| Crystal | System | Theory | Remark | E_seg at the most stable segregation site, relative to a substitutional site in bulk CoSi (negative if bound) [eV] |
|---|---|---|---|---|
| Sb substituting for Si at the coincidence interface of B20 CoSi(001) with N-terminated TiN(111) | one solute atom per 1.15 nm², matched at 6:15 surface cells, rotated by 0°, TiN strained by 1.5% and -2.4% | DFT-r2SCAN | not checked against measurements; an idealized interface, with no sites tried inside the TiN; r2SCAN probably overstates its magnetism; may not be fully relaxed; the host has moments that may be an artifact; the interface was relaxed in a higher electronic state | -1.52 |